Simulation summary

[r2SCAN] BiBO3 [P2_13]: formation energy = -1.91 eV per atom
[r2SCAN+rVV10] W3HfCl10 [Pnnm]: formation energy = -1.35 eV per atom
[r2SCAN+rVV10] alpha-PbO2 [Pbcn]: formation energy = -1.03 eV per atom; vs measured: formation enthalpy -265.8 kJ/mol (α, 298 K)
[r2SCAN] MgAl10O16 [R3m]: formation energy = -3.27 eV per atom
[r2SCAN+U] Ge2MoO6 [P2_1/c]: formation energy = -1.92 eV per atom
[r2SCAN+U] Si3O5 [P1]: formation energy = -2.83 eV per atom
[r2SCAN] Ni4NbAs2 [P4_2/mnm]: formation energy = -0.34 eV per atom
[r2SCAN+U] NiMnSi2O6 [P21/c]: formation energy = -2.54 eV per atom
[r2SCANh] SnCd8Mg7Si16P32 [P2], spin-paired calculation: formation energy = -0.37 eV per atom
[r2SCAN+rVV10] Ba4Te3 [I-43d]: formation energy = -1.73 eV per atom
[r2SCAN] Al4N5H3 [P3]: formation energy = -1.17 eV per atom
[r2SCAN] ordered W0.5Mo0.5S2 [P-6m2]: formation energy = -0.94 eV per atom
[r2SCAN+U] CrAuPt2O6 [C2/m]: formation energy = -0.95 eV per atom
[HSEsol] MgZrF6 [Fm-3m]: formation energy = -3.89 eV per atom
[r2SCAN+rVV10] BeZn4HgTe6 [P-42_1m]: formation energy = -0.45 eV per atom
[r2SCAN] ordered Na1.5Li0.5Mo3Se4 [P1]: formation energy = -0.86 eV per atom
[HSE06] BaBON [P2_1/c]: formation energy = -2.00 eV per atom
[r2SCAN+rVV10] rhombohedral V2O3: formation energy = -2.70 eV per atom; vs measured: formation enthalpy -1218.8 kJ/mol, or -2.5264 eV/atom (hexagonal, 298 K)
[r2SCAN] ZrRaKSbO6 [P4/nmm]: formation energy = -2.67 eV per atom
[r2SCAN] Hf4Bi4Ba3K5O24 [P-43m]: formation energy = -2.35 eV per atom
[r2SCAN] Ga3Ag5Ba2 [P-4m2]: formation energy = -0.29 eV per atom
[r2SCAN+rVV10] 2H-WSeS: formation energy = -0.76 eV per atom
[r2SCAN] KB4CN3 [P-6m2]: formation energy = -1.00 eV per atom
[r2SCAN] Ga2YSrAs3 [P3m1]: formation energy = -1.02 eV per atom